When S on Si's site in 4H-SiC (space group P63mc) (4H polytype, charge -1, spin 1/2, on the quasi-cubic site of Si, about Cs symmetry, nucleus: Si with 4 C at 1.88 to 1.89 Å, 3.47 Å from the atom with the most spin, mean of 2 alike) is calculated with DD-PBE0 on HSE06 geometries (remark: rough, as it's sensitive to the k-mesh; the isotropic part lacks core polarization), the ²⁹Si isotropic hyperfine coupling constant is -12.1 MHz and the anisotropic ²⁹Si hyperfine constant b (A∥ = a + 2b) is -0.19 MHz.